When Sr$_{2}$H$_{2}$ClBr (space group P4mm) (+4.5% shear, axes [110] and [001]) is calculated with SevenNet-l3i5 (machine-learned potential) (remark: without LO-TO splitting), the highest optical phonon frequency at Γ is 1065 cm⁻¹.
When an isolated sheet of WSSe (uniaxial strain ε$_{yy}$ = +3%, y in-plane and ⊥ shortest lattice vector) is calculated with RPBE, the directionally averaged hole effective mass (harmonic mean) is 0.411 m_0.
When Ti$_{3}$CrMo$_{2}$N$_{6}$ (space group P$\bar{6}$) is calculated with r2SCAN, the density of states within about 0.4 eV of the Fermi energy is 0.242 states/eV per atom, the spin polarization near the Fermi level is 41.27 % and the maximum site-projected spin moment is 1.507 μB.
When Hf3TiO8 (space group C222) is calculated with r2SCAN (remark: doubtful: it includes the strain energy of another functional's geometry), the ΔE$_{f}$ is -3.74 eV/atom.
We ran PBE on In$_{2}$PSb (space group P$\bar{4}$m2) and found that its a-axis lattice constant is 4.448 Å, its unit-cell parameter c is 6.314 Å, its ρ is 5.084 g/cm³ and its average distance from each atom to its closest neighbor is 2.684 Å.
We ran PET-OMat-S+D3(BJ) (machine-learned potential) on Ga$_{3}$AlAs$_{4}$ (space group Amm2) (-4.5% uniaxial strain parallel to [001]) and found that its energy difference ΔE with respect to the unstrained lattice is 9.479 meV atom⁻¹ and its uniaxial stress (tension positive) is -2.798 GPa.
We ran PBEsol on fluorite-type CoSi2 (space group Fm-3m) (at 4 GPa) and found that its density of states within about 0.2 eV of the Fermi energy is 0.335 states/eV per atom and its mean magnitude of the group velocity on the Fermi surface is 7.568 10⁵ m/s.
When an isolated sheet of In$_{5}$SbSe$_{9}$ (same cell size and shape as Bi$_{5}$SbSe$_{9}$) is calculated with PBEsol, the ionization energy is 5.74 eV.